First-principles data

RPBE ΔSCF on r2SCAN+rVV10 geometries predicts that a C atom (bonded to 2 H, N and C; one of 4 alike) of intact adsorbed Hf(NEtMe)4 on bare Al(111) (coverage 0.69 per nm²) (remark: its lab check passed, but had no case like this) has a C 1s BE (vs. E_F, one-point calibration to experiment) of 286.01 eV.
r2SCAN + T-matrix and Boltzmann transport predicts that a Co(Zn) center in zincite (zinc(II) oxide) (defect conc. 1E20/cm³, zero charge, 3 unpaired e⁻) (remark: this method missed its lab check; leaves out scattering by the defect's spin or reorientation; the change in the bonds probably reaches beyond the atoms calculated; the longest shear waves are probably too slow) has an average defect scattering rate of 0.5 THz phonons from mass contrast alone of 0.00012 ns⁻¹ and an average defect scattering rate of 1 THz phonons from mass contrast alone of 0.0018 ns⁻¹.